Computed values

When the reaction Cl* + aniline → NHPh* + HCl on Cl/Si(100)-(2×1) at one Cl per dimer atom (1.18 nm² cell) is calculated with optB88-vdW//r2SCAN+rVV10 (remark: not checked against measurements), the final-state energy with products adsorbed, relative to reactants at infinite separation is 0.00 eV, the overall reaction energy, separated reactants to separated products is 0.25 eV and the energy of desorption of the volatile product is 0.25 eV.

We ran hybrid DFT (HSE06) on Sn on the Hf site in monoclinic HfO₂ (space group P2₁/c) (charge +1, spin 1/2, about C1 symmetry, nucleus: Sn with 7 O at 2.03 to 2.33 Å, part of the defect, 2.16 Å from the atom with the most spin) (remark: the isotropic part lacks core polarization) and found that its smallest-magnitude ¹¹⁹Sn A-tensor principal component is 117 MHz, its principal ¹¹⁹Sn hyperfine coupling constant of intermediate magnitude is 121 MHz and its largest-magnitude principal value of the ¹¹⁹Sn hyperfine tensor is 134 MHz.

When Sn on the Ga site in beta-Ga₂O₃ (space group C2/m) (charge +1, on the Ga site with 6 O at 1.94 to 2.07 Å, atom: O with 2 Ga at 1.86 to 1.98 Å and 1 Sn at 2.03 Å, 2.0 Å from the defect) is calculated with PBEsol ΔSCF on r2SCAN geometries (remark: such values missed their lab check), the O 1s binding energy shift with respect to the corresponding site in the pristine bulk is 0.69 eV and the O 1s binding energy minus its site-averaged value in the defect-free lattice is 0.47 eV.

We ran transition-state theory on r2SCAN+rVV10 on Hf(NO3)4 adsorbed on a full inhibitor layer of bis(dimethylamino)dimethylsilane (bound by SiMe2(NMe2)2 → SiC6H17N2* + ½ H2; 1.9 per nm²) on clean ruthenium (0001) surface (1.57 nm² cell) (remark: not checked against measurements; the inhibitors move aside, over an unknown barrier; with estimated vibrations) and found that its Arrhenius activation energy E_a,des for desorption of the intact molecule, T = 250 °C is 2.82 eV, its log10 of the attempt frequency for molecular desorption in s⁻¹ at 250 °C is 18.8, its log10 of the rate coefficient for molecular desorption in s⁻¹ at 150 °C is -14.9, its log10 of the rate coefficient for molecular desorption in s⁻¹ at 250 °C is -8.4 and its log10 of the rate coefficient for molecular desorption in s⁻¹ at 350 °C is -4.1.

When S substituting for Si at the coincidence interface of tetragonal WSi2(110) with Ti-terminated TiN(111) (one solute atom per 0.71 nm², matched at 4:9 surface cells, rotated by 0.2°, TiN strained by 1.2% and 0.4%) is calculated with DFT (PBEsol) (remark: not checked against measurements; an idealized interface, with no sites tried inside the TiN), the solute segregation energy to the energetically preferred site from a substitutional site in bulk WSi₂ (negative if bound) is -1.53 eV.

When Si₃Ge (space group P-4m2) in which As replaces 2.08% of the Ge atoms (2.5×10²⁰ cm⁻³) (ordered alloy, periodic array of neutral dopants, at the undoped r2SCAN lattice, no spin-orbit coupling) is calculated with LAK on r2SCAN geometries (remark: not checked against measurements), the electron–dopant scattering potential (rms matrix element × cell volume) for states 0.38 Å⁻¹ apart and 0.18 eV from the band edge is 81 eV Å³.

When gaseous Ta(OMe)2 (name: dimethoxotantalum) is calculated with ωB97X-D3(BJ) (remark: a ground state's spin is unsure), the Ta partial atomic charge (Hirshfeld) is 0.31 e, the Hirshfeld partial charge of each methoxide ligand is -0.16 e, the unpaired spin population on tantalum from Hirshfeld analysis is 1.00 and the Hirshfeld spin population ρ_s of each OCH₃ ligand is 0.

When vacancy-compensated Cr-doped ZrO₂ (monoclinic, P21/c) with 18.8% Cr on cation sites and 4.69% vacancies on O sites (stress-free, one quasi-random Zr26Cr6O61 cell) is calculated with r2SCAN+rVV10 (remark: not checked against measurements), the smallest pseudocubic lattice constant is 5.111 Å, the second-longest pseudocubic lattice parameter is 5.128 Å and the longest pseudocubic lattice constant is 5.277 Å.

We ran HSE06 on r2SCAN geometries on an O atom (bonded to 3 Ga at 1.84 to 1.90 Å) in a-Ga-Zn-O (cation ratio Ga:Zn = 1:2) (defect-free, quenched sample 2) (remark: such values missed their lab check; a learned potential made the glass) and found that its NQCC C_Q for ¹⁷O is 4.89 MHz.

When an In atom (with a share of the trapped electrons; neighbours O at 2.09, 2.10, 2.30 and 2.31 Å; nearest metal In at 2.74 Å; 2.71 Å from the defect) at interstitial H (charge -1; as a hydroxyl; nearest metals Zn at 2.5 Å, In at 2.7 Å, In at 2.7 Å, Zn at 3.1 Å and In at 3.3 Å) in amorphous InGaZnO4 of low density (5.24 g/cm³) is calculated with DFT (r2SCAN) (remark: a learned potential made the glass; it may ionize in a larger cell; metals trap two of the electrons, and in HSE06 such forms are almost never as stable as charge +1; includes a lasting rearrangement of the glass), the change in atomic-sphere s occupancy Δn_s (same atom, with the defect minus without) is 0.13.

When a vacuum-separated ZrO₂ (101) slab containing 8 cation planes and constructed from the non-centrosymmetric orthorhombic structure (space group Pca2_1) (polar axis c, with 5 H2O taken up on each face per 37 Å² cell) is calculated with r2SCAN+rVV10 (remark: not checked against measurements; it may have no barrier to the lower form; only metastable), the average cation–OH bond length for 3-fold coordinated OH on the positive polar surface is 2.28 Å, the Bader charge averaged over OH species bonded to 3 cations at the surface with positive bound charge is -0.71 e, the mean Bader charge of H2O bound to no cations (at the polarization's positive face) is -0.03 e, the average cation–H₂O bond length for 1-fold coordinated H₂O on the positive polar surface is 2.33 Å and the mean Bader charge on H₂O bonded to 1 cation at the positive polar face is 0.01 e.

We ran transition-state theory on r2SCAN+rVV10 on the reaction C4H7O* + H2 → butanal + H* at a full inhibitor layer of butanal (bound by butanal → C4H7O* + ½ H2; 5.9 per nm²) on clean molybdenum (110) surface (1.54 nm² cell, gas at 10 Pa) (remark: this method missed its lab check on layers' densities and losses; the reference surface relaxed to a lower form) and found that its E_a,des of the gaseous product at 250 °C (Arrhenius) is 1.75 eV, its log10 A (s⁻¹) for desorption of the gaseous product at 250 °C is 19.2 and its decadic logarithm of the rate constant for release of the gaseous product from the surface in s⁻¹ at 250 °C is 2.4.

When a gain peak (mostly the antisymmetric C-H stretch of CH3 bonded to Si) in the infrared difference spectrum (after less before, reacting groups only, field normal to the surface, 20 cm-1 line width) of the step O-H* + SiMe3(OEt) → O-SiMe3* + EtOH on a-SiO₂ (4.1 OH/nm²) (1.5 nm² cell) is calculated with r2SCAN+rVV10 (remark: such values missed their lab check in r2SCAN+rVV10; one small patch, and a learned potential made the glass; the product may have lower forms), the band position (harmonic approximation) is 3103 1/cm.

When the etch step (*N)2(*NH)SiF + CHF3(g) → (*N)2SiF2···*NH(CHF2) (CHF3 adding across the Si-N back bond (to *NH)) on (0001) surface of β-Si₃N₄ terminated by F (6.0 nm⁻²) and NH (6.0 nm⁻²) (1.50 nm² cell) is calculated with r2SCAN+rVV10, the Si-F distance at the transition state (a bond that the reaction forms) is 1.70 Å, the N-C distance at the transition state (a bond that the reaction forms) is 2.21 Å and the fluorine–carbon separation in the transition state for the bond that breaks is 2.51 Å.

We ran HISS on a Si dangling bond (backed by two N and one O) with added Br near the interface of SiO2 on Si3N4 (0.7 Å into the amorphous Si3N4 from interface 2) (remark: one site in one model; shallow levels aren't counted; a lower structure may be missing) and found that its most stable charge state over the full E_F range of the a-Si₃N₄ bandgap is 0.00 e.

Measurements on Ti4O7 (P-1) find a formation enthalpy of -3389.6 kJ/mol, or -3.1937 eV/atom (298 K). When triclinic titanium oxide Ti₄O₇ (space group P-1) is calculated with RPBE//rev-vdW-DF2 (remark: not checked against measurements; open d shells are described poorly without a U), the formation enthalpy is -2.8 eV atom⁻¹.